| formula | space group | case | functional | remark | result |
|---|---|---|---|---|---|
| ZnHg2Cd3S6 | P3m1, #156 | - | DFT (PBEsol) | - | lowest optical phonon at the zone centre (negative if imaginary) 21.23 cm⁻¹ |
| SbOBr (antimony oxybromide) | P4/nmm, #129 | (001) in-plane biaxial strain of +1.5% | vdW-DF-cx | doubtful: it relaxed to a cell whose proportions differ from the given one's by over 8% | mean electron effective mass 0.42 m_e |
| C4H6N4O3Te2 | P-1, #2 | - | r2SCAN+D4 | - | formation energy -0.11 eV/atom |
| Sb4Ta2O11 | P-1, #2 | under biaxial strain of +3% in the (001) plane, other dimensions fixed | AK13 | - | hole mass (harmonic mean over directions) 2.496 m_e |